With hybrid DFT (HSE06), we obtain for ordered Cs3OCl0.5Br0.5 (space group Cmmm, orthorhombic) a formation enthalpy of -1.3 eV atom⁻¹. Calculations on Hf2BiSb3 (space group Fmm2, orthorhombic) with hybrid DFT (HSE06) (remark: doubtful: it includes the strain energy of another functional's geometry) yield a formation enthalpy of -0.4 eV atom⁻¹.